Computed values

crystal & symmetry & case & theory & remark & surface energy [J/m²] \\
\hline
Ca3PbSe4 & Pmmm & (101) surface & r2SCAN & - & 0.52 \\
In$_{3}$GaBi$_{4}$(100) & P-43m, no. 215 & - & r2SCAN+rVV10 & - & 0.46 \\
Li2Ca2Cu15 & R-3m & (02-21) surface & r2SCAN & - & 1.32 \\
Fe6AlB2 & Immm & (100) surface & r2SCAN & - & 2.36 \\
Sc3Co2In4 & P-6 & (11-20) surface & r2SCAN & - & 1.34 \\
Ta$_{2}$Ru(116) & I4/mmm, no. 139 & - & r2SCAN & - & 2.78 \\
Li$_{2}$ZnGeO$_{4}$(032) & Pc, no. 7 & - & r2SCAN & may be polar & 0.97 \\
HfZrO$_{4}$(102) & P2$_{1}$, no. 4 & - & r2SCAN & - & 1.50 \\
Mg3GeN3 & R-3 & (3-2-12) surface & r2SCAN & - & 1.08 \\
YCo2B2C & I4/mmm & (110) surface & r2SCAN & - & 1.81 \\
CdZn$_{4}$Se$_{4}$S(100) & Imm2, no. 44 & - & r2SCAN+rVV10 & - & 0.55 \\
Ca$_{2}$NdTaO$_{6}$(010) & P2$_{1}$, no. 4 & - & r2SCAN & - & 1.34 \\
ThHg$_{2}$(20-23) & P6$_{3}$/mmc, no. 194 & - & r2SCAN+rVV10 & perhaps lowered by a distortion & 1.30 \\
HgCd$_{2}$Te$_{3}$(010) & Cc, no. 9 & - & r2SCAN+rVV10 & - & 0.31 \\
Ti$_{6}$ON(10-10) & P-31c, no. 163 & - & r2SCAN & - & 2.09 \\
Sc$_{5}$TeSe$_{5}$(101) & C2/m, no. 12 & - & r2SCAN & - & 0.46 \\
InSbSe$_{3}$(100) & P2$_{1}$/m, no. 11 & - & r2SCAN+rVV10 & - & 0.27 \\
Ba3SeO6 & R-3 & (11-20) surface & r2SCAN & - & 0.62 \\
Sc$_{8}$C$_{2}$N$_{3}$(111) & C2/m, no. 12 & - & r2SCAN & - & 1.50 \\
ScCrC2 & Pmmn & (121) surface & r2SCAN & - & 1.87 \\
La$_{2}$InO$_{2}$(001) & I4/mmm, no. 139 & - & r2SCAN & - & 0.83 \\
Ta2Co3Si & P63/mmc & (10-11) surface & r2SCAN & - & 2.86 \\
Fe5B2 & C2/c & (11-3) surface & r2SCAN & - & 2.68 \\
GaAl$_{4}$Sb$_{5}$(110) & Imm2, no. 44 & - & r2SCAN+rVV10 & - & 0.87 \\
NaBaB$_{12}$(211) & Fm-3m, no. 225 & - & r2SCAN & - & 2.00 \\
NaAlTe$_{2}$(100) & I4/mcm, no. 140 & - & r2SCAN & - & 0.15 \\
HfZr$_{4}$O(301) & C2/c, no. 15 & - & r2SCAN & - & 1.90 \\
MnPtO$_{4}$(310) & I4$_{1}$md, no. 109 & - & r2SCAN & may be polar & 1.56 \\
Sc8OsPt2 & C2/m & (010) surface & r2SCAN & - & 1.50 \\
Zn$_{3}$Ta$_{2}$O$_{8}$(010) & C2/c, no. 15 & - & r2SCAN & - & 0.94 \\
Hf$_{2}$GaN(20-21) & P6$_{3}$/mmc, no. 194 & - & r2SCAN+rVV10 & - & 2.09 \\
Mg$_{8}$In(411) & I4/mmm, no. 139 & - & r2SCAN & perhaps lowered by a distortion & 0.67 \\